Simulation summary

the reaction CH3NCH* + O* → CH3NC* + OH* on Mo(321)
functional: rev-vdW-DF2
remark: this method missed its lab check
activation barrier from reactants adsorbed at infinite separation: 1.35 eV

the reaction TiF4* + Al* → TiF3* + AlF* on Al-terminated γ-TiAl(110)
functional: optB88-vdW//rev-vdW-DF2
remark: the same calculation in rev-vdW-DF2 missed its lab check; the saddle is only one stage's, and another may be higher; DFT didn't follow the whole path
activation barrier from reactants adsorbed at infinite separation: 0.42 eV

the reaction MoOCl4* + H* → MoOCl3* + HCl* on Si-terminated hexagonal MoSi2(10-11)
functional: RPBE//rev-vdW-DF2
remark: only an estimate, as no saddle converged
activation barrier from reactants adsorbed at infinite separation: 1.50 eV

reaction Al(CH3CH(CH2)CH3)3Cl* + Ni(tmeda)Cl* → Ni(CH3CH(CH2)CH3)(tmeda)Cl* + Al(CH3CH(CH2)CH3)2Cl* on Al/Ni-terminated NiAl(110), tmeda: tetramethylethylenediamine
functional: optB88-vdW//rev-vdW-DF2
remark: the same calculation in rev-vdW-DF2 missed its lab check; only an estimate, as no saddle converged; further bonds break past the saddle
activation barrier from reactants adsorbed at infinite separation: 2.16 eV

the reaction Mo((CH3)3CN)2(N(CH3)2)2* + H* → Mo((CH3)3CN)2(N(CH3)2)* + HN(CH3)2* on Si-terminated Mo3Si(110)
functional: rev-vdW-DF2
remark: this method missed its lab check; a lower path, on which other bonds change too, may exist
activation barrier from reactants adsorbed at infinite separation: 1.15 eV

reaction Sc(Me-amd)2* + H* → Sc(Me-amd)* + HMe-amd* on Al/Sc-terminated Al3Sc(111), HMe-amd: N,N'-dimethylacetamidine, Me-amd: N,N'-dimethylacetamidinate
functional: r2SCAN+rVV10//rev-vdW-DF2
remark: the same calculation in rev-vdW-DF2 missed its lab check
activation barrier from reactants adsorbed at infinite separation: 2.25 eV

the reaction cyclo[CCCH2CHCCHCH2CH]* + O* → cyclo[CCCH2CHCCCH2CH]* + OH* on Ir(111)
functional: RPBE//rev-vdW-DF2
remark: a much lower path may exist
activation barrier from reactants adsorbed at infinite separation: 1.46 eV

the reaction CH3CH* + O* → CH2CH* + OH* on Ni(111)
functional: rev-vdW-DF2
remark: this method missed its lab check
activation barrier from reactants adsorbed at infinite separation: 1.25 eV

conversion of adsorbed NH3 and adsorbed iodine into adsorbed NH2 and adsorbed HI on Ru(0001)
functional: RPBE//rev-vdW-DF2
remark: only an estimate, as no saddle converged
activation barrier from reactants adsorbed at infinite separation: 2.28 eV

reaction TiF4* + Si* → TiF3* + SiF* on Si-terminated C49-TiSi2(021) (axes a < c < b)
functional: r2SCAN+rVV10//rev-vdW-DF2
remark: the same calculation in rev-vdW-DF2 missed its lab check; DFT didn't follow the whole path
activation barrier from reactants adsorbed at infinite separation: 0.20 eV

the reaction Ti(N(CH3)2)2* + H* → Ti(N(CH3)2)* + HN(CH3)2* on Al-terminated Al3Ti(110)
functional: r2SCAN+rVV10//rev-vdW-DF2
remark: the same calculation in rev-vdW-DF2 missed its lab check; may include the slab's own magnetism; the saddle is only one stage's, and another may be higher; DFT didn't follow the whole path
activation barrier from reactants adsorbed at infinite separation: 1.52 eV

conversion of adsorbed CH2C(O)CHC(CH2)O and adsorbed oxygen into adsorbed CH2C(O)CHC(CH)O and adsorbed OH on Rh(211)
functional: r2SCAN+rVV10//rev-vdW-DF2
remark: the same calculation in rev-vdW-DF2 missed its lab check; the slab's lower magnetic state isn't used
activation barrier from reactants adsorbed at infinite separation: 1.47 eV

reaction Ta(N(CH3)2)2(NH)* + H* → Ta(N(CH3)2)(NH)* + HN(CH3)2* on N-terminated ε-TaN(10-11)
functional: optB88-vdW//rev-vdW-DF2
remark: the same calculation in rev-vdW-DF2 missed its lab check; the saddle is only one stage's, and another may be higher; DFT didn't follow the whole path
activation barrier from reactants adsorbed at infinite separation: 2.47 eV

reaction Cu(dmap)* + O* → Cu(CH3N(CH3)CH2C(CH3)O)* + OH* on Cu(111), dmap: 1-dimethylamino-2-propoxide
functional: RPBE//rev-vdW-DF2
activation barrier from reactants adsorbed at infinite separation: 0.98 eV

surface reaction Al(CH3CH(CH2)CH3)3Cl(ads) + Rh(CO)2(ads) → Al(CH3CH(CH2)CH3)2Cl(ads) + Rh(CH3CH(CH2)CH3)(CO)2(ads) on RhAl(110) with Al/Rh termination
functional: rev-vdW-DF2
remark: this method missed its lab check
activation barrier from reactants adsorbed at infinite separation: 0.60 eV

reaction NH3* + F* → NH2* + HF* on the Co/Si-terminated CoSi(100) surface
functional: optB88-vdW//rev-vdW-DF2
remark: the same calculation in rev-vdW-DF2 missed its lab check
activation barrier from reactants adsorbed at infinite separation: 1.36 eV